Computed values

Within r²SCAN+rVV10, Ta(NMe2)5 adsorbed on Si(111), with one H on each top Si atom (coverage 0.87 per nm², intact) is found to have a deformation energy of the surface of 0.01 eV, a deformation energy of the adsorbate of 0.06 eV, an interaction energy of the deformed adsorbate and surface of -0.60 eV and a nonlocal dispersion term of the adsorption energy of -0.54 eV. graphene-adsorbed Si2H6 (free-standing sheet, no substrate) (molecular adsorption, coverage 0.77 nm⁻²) was studied in r²SCAN+rVV10, where its deformation energy of the surface equals 0.00 eV, its deformation energy of the adsorbate equals 0.05 eV, its interaction energy of the deformed adsorbate and surface equals -0.33 eV and its nonlocal dispersion term of the adsorption energy equals -0.21 eV. atomic S adsorbed on α-cristobalite SiO2(101) with 4.9 single silanols per nm² (0.61 adsorbates per nm²) was studied in r²SCAN+rVV10 (remark: at best metastable, as a reacted form is lower in r2SCAN+rVV10; a bond of the surface opens), where its deformation energy of the surface equals 4.96 eV, its interaction energy of the deformed adsorbate and surface equals -5.77 eV, its nonlocal dispersion term of the adsorption energy equals -0.17 eV, its zero-point energy change on adsorption equals 0.06 eV and its highest harmonic wavenumber of the adsorbate equals 620 cm-1. tricarbonyl(2,3-dimethylbutadiene)ruthenium adsorbed on Mo(110), with half a layer of O in threefold hollows (2×1) (molecular adsorption, coverage 0.89 nm⁻²) was studied in r²SCAN+rVV10 (remark: at best metastable, as a reacted form is lower in r2SCAN+rVV10), where its deformation energy of the surface equals 0.64 eV, its deformation energy of the adsorbate equals 3.52 eV, its interaction energy of the deformed adsorbate and surface equals -5.83 eV and its nonlocal dispersion term of the adsorption energy equals -1.13 eV. InEt3 adsorbed on bare amorphous InGaZnO4 (molecular adsorption, coverage 0.86 nm⁻²) was studied in r²SCAN+rVV10 (remark: one small patch, and a learned potential made the glass; at best metastable, as a reacted form is lower in r2SCAN+rVV10), where its deformation energy of the surface equals 0.37 eV, its deformation energy of the adsorbate equals 0.55 eV, its interaction energy of the deformed adsorbate and surface equals -3.00 eV and its nonlocal dispersion term of the adsorption energy equals -0.54 eV. H2S on bare TiN(111) (Ti termination) (molecular adsorption, coverage 1.08 nm⁻²) was studied in r²SCAN+rVV10 (remark: the slab's magnetism is unchecked; the slab's magnetism is probably much exaggerated; at best metastable, as a reacted form is lower in r2SCAN+rVV10), where its deformation energy of the surface equals 0.02 eV, its deformation energy of the adsorbate equals 0.02 eV, its interaction energy of the deformed adsorbate and surface equals -1.49 eV, its nonlocal dispersion term of the adsorption energy equals -0.21 eV, its zero-point energy change on adsorption equals 0.08 eV and its highest harmonic wavenumber of the adsorbate equals 2387 cm-1. WOCl4 adsorbed on bare C54-TiSi2(001) (coverage 0.64 per nm², intact) was studied in r²SCAN+rVV10 (remark: the thin slab distorts; the surface is metastable, as it has a lower form), where its deformation energy of the surface equals 0.68 eV, its deformation energy of the adsorbate equals 4.58 eV, its interaction energy of the deformed adsorbate and surface equals -11.22 eV, its nonlocal dispersion term of the adsorption energy equals -0.66 eV, its zero-point energy change on adsorption equals 0.00 eV and its highest harmonic wavenumber of the adsorbate equals 672 cm-1. Hf(NEtMe)4 adsorbed on a free monolayer of MoS2, with one top S in 16 missing (coverage 0.72 per nm², intact) was studied in r²SCAN+rVV10 (remark: the gap nearly closes, so it's sensitive to the cell and method), where its deformation energy of the surface equals 0.00 eV, its deformation energy of the adsorbate equals 0.07 eV, its interaction energy of the deformed adsorbate and surface equals -1.01 eV and its nonlocal dispersion term of the adsorption energy equals -0.77 eV.